Within r2SCAN, the Cs-Pt-Hg compound Cs₂PtHg (space group #164) is found to have a states at Fermi level with spin-orbit coupling of 0.27 per eV per atom.
Within r²SCAN+rVV10, KTl4I5 (space group Immm) is found to have an electron density of states mass of 1.1 m_e, an effective density of conduction states at 300 K of 3e+19 per cm³, a distance to the next conduction band of 0.13 eV, a hole mass of 0.62 m_e, a hole density of states mass of 1.0 m_e and an effective density of valence states at 300 K of 2.5e+19 per cm³.
Within r2SCAN, Na₃TmBi₂S₆ (sodium thulium bismuth sulfide) (space group #12) is found to have a volume of 23.2 Å³/atom.
Ba₂NiPdN (barium nickel palladium nitride) (space group #123) was studied in r2SCAN, where its quadrupole coupling size (Ni) equals 11.2 MHz, its highest NQR line (Ni) equals 5.61 MHz, its field gradient Vzz (N) equals -2.56 ×10²¹ V/m², its field gradient's asymmetry (N) equals 0.00, its quadrupole coupling size (N) equals 1.26 MHz and its highest NQR line (N) equals 0.948 MHz.
Within r2SCAN, MgFe2Pd9 (space group P4/mmm) is found to have a net magnetic moment of 0.76 μB/atom.
Within r2SCAN, Ba₂Zn₄GaSi₃ (barium zinc gallium silicide) (space group #115) is found to have an absorption of a small sphere in water (400 to 700 nm) of 11 μm²/μm³ and an absorption of a small sphere in water (700 to 1350 nm) of 7.2 μm²/μm³.
Within r2SCAN, CaLa₂YS₄ (calcium lanthanum yttrium sulfide) (space group #10) is found to have a mean Bader charge (Ca) of 1.45 e, a mean Bader charge (La) of 1.54 e, a mean Bader charge (Y) of 1.84 e and a mean Bader charge (S) of -1.59 e.
Rb₂Zn₂F₇ (rubidium zinc fluoride) (space group #65) was studied in r2SCAN, where its states at the Fermi level per eV per atom of its element (Zn 3d) equals 0.18 and its states at the Fermi level per eV per atom of its element (F 2p) equals 0.12.
Ti₂SbTe₂ (space group #166) was studied in r²SCAN+rVV10, where its field gradient Vzz (Ti) equals -1.29 ×10²¹ V/m², its field gradient's asymmetry (Ti) equals 0.00, its quadrupole coupling size (Ti) equals 7.69 MHz, its highest NQR line (Ti) equals 1.65 MHz, its field gradient Vzz (Sb) equals -5.41 ×10²¹ V/m² and its field gradient's asymmetry (Sb) equals 0.00.
the Sc-Rh compound ScRh₇ (space group #225) was studied in r2SCAN, where its reflectance (450 nm) equals 68 %, its reflectance (550 nm) equals 78 %, its reflectance (633 nm) equals 80 % and its reflectance (650 nm) equals 80 %.
Within r2SCAN, Mg3Ga4Al2 (space group C2/m) is found to have a bulk modulus of 59 GPa.
Within r²SCAN+rVV10, CuScTe2 (space group C2/m) is found to have a quadrupole coupling size (Sc) of 1.72 MHz and a highest NQR line (Sc) of 0.349 MHz.
Ba₂CaCuNi₂F₁₄ (space group #9) was studied in r²SCAN+U, where its electron density of states mass equals 10 m_e, its effective density of conduction states at 300 K equals 8.1e+20 per cm³, its distance to the next conduction band of its spin equals 0.00 eV, its distance to the conduction bottom of the other spin equals 1.70 eV, its hole mass equals 18 m_e and its hole density of states mass equals 9.1 m_e.
Within r2SCAN, Ba₂Sc₂Sn₂O (barium scandium tin oxide) (space group #139) is found to have a formation energy of -1.49 eV/atom.
Within r2SCAN, Ti5Si3 (space group P63/mcm) is found to have a mean Bader basin volume (Ti) of 11.4 Å³ and a mean Bader basin volume (Si) of 21.8 Å³.
Within r2SCAN, the Hf-Mo-Ru compound Hf₃MoRu₂ (space group #123) is found to have a nearest neighbours (Hf–Ru) of 2.79 Å and a nearest neighbours (Hf–Mo) of 2.85 Å.
BiAuO₃ (bismuth gold oxide) (space group #62) was studied in HSE06, where its computed band gap equals 2.02 eV.
La₃Al₂Si₃ (lanthanum aluminum silicide) (space group #63) was studied in r2SCAN, where its net magnetic moment equals 0.07 μB/atom.
Within r²SCAN+U, KCe₂NbO₆ (potassium cerium niobium oxide) (space group #12) is found to have an electrons per atom (filled shells, Nb 4d) of 2.6, a band centre from the valence band top (filled shells, Nb 4d) of -6.10 eV, an electrons per atom (filled shells, O 2p) of 4.8 and a band centre from the valence band top (filled shells, O 2p) of -4.59 eV.
Within r²SCAN shifted to the HSE06 gap, Ca2ZnAsN (space group P21/m) is found to have a refractive index at 589 nm (at 4° from c) of 2.94, a refractive index at 589 nm (nearly perpendicular to the bc plane) of 3.21 and a refractive index at 589 nm (along b) of 3.41.
La₃Mo₄O₁₆F (space group #2) was studied in r2SCAN, where its elastic constant (C11) equals 123 GPa, its elastic constant (C12) equals 33.4 GPa, its elastic constant (C13) equals 47.5 GPa, its elastic constant (C22) equals 108 GPa, its elastic constant (C23) equals 34.0 GPa and its elastic constant (C33) equals 122 GPa.
CuAsTe3 (space group Cmc21) was studied in HSE06, where its computed least direct gap equals 0.52 eV, its computed band gap with spin-orbit coupling equals 0.07 eV and its computed least direct gap with spin-orbit coupling equals 0.32 eV.
Y₂MgMnO₆ (yttrium magnesium manganese oxide) (space group #14) was studied in r²SCAN+U, where its nearest neighbours (Mn–O) equals 1.90 Å, its nearest neighbours (Mg–O) equals 2.03 Å and its nearest neighbours (Y–O) equals 2.24 Å.
Within HSE06, NiPdPt6 (space group P4/mmm) is found to have a computed band gap of 0.00 eV.
Mg4ZnIn5 (space group P4/mmm) was studied in r2SCAN, where its interband ε2 (3 eV) equals 6.1 and its interband ε2 (5 eV) equals 1.1.
Within r2SCAN, the Mössbauer hyperfine parameters of 189Os in KNaOsO₄ (potassium sodium osmium oxide) (space group #82) is found to have an isomer shift against a source of ¹⁸⁹Ir (Os) of -3.53 mm/s.
Within r2SCAN, RhSbS (space group #61) is found to have a volume of 18.9 Å³/atom.
Within r2SCAN, Ti₂Te (titanium telluride) (space group #139) is found to have a mean interband ε2 from 800 to 2500 nm of 21.
Within r2SCAN, the V-Ga-Al compound V₅GaAl₂ (space group #139) is found to have a nearest neighbours (Al–Al) of 2.61 Å, a nearest neighbours (V–Ga) of 2.61 Å and a nearest neighbours (V–V) of 2.61 Å.
Within r2SCAN, KNaY2F8 (space group Pmmm) is found to have an electron density of states mass of 0.68 m_e, an effective density of conduction states at 300 K of 1.4e+19 per cm³, a distance to the next conduction band of 0.25 eV, a hole mass of 3.2 m_e, a hole density of states mass of 4.4 m_e and an effective density of valence states at 300 K of 2.3e+20 per cm³.
Within r2SCAN, BaSc₂F₈ (barium scandium fluoride) (space group #5) is found to have a mean electron effective mass of 11.00 m_e.
Within r2SCAN, Y₅SnSi₂ (yttrium tin silicide) (space group #140) is found to have a nearest neighbours (Y–Si) of 2.91 Å and a nearest neighbours (Y–Sn) of 3.29 Å.